ZB GaAs, pair made of a S dopant on an As site and the Ga vacancy (S(As)–V(Ga)), charge -1, spin 1/2, about Cs symmetry, nucleus: As with 4 Ga at 2.45 to 2.50 Å, 4.17 Å from the atom with the most spin, mean of 2 alike
functional: HSE06
remark: the isotropic part lacks core polarization; in a test radical the isotropic part was over 25% off the all-electron value
principal ⁷⁵As hyperfine value (smallest in size): 2.82 MHz
principal ⁷⁵As hyperfine value (middle in size): 3.76 MHz
principal ⁷⁵As hyperfine value (largest in size): 51.8 MHz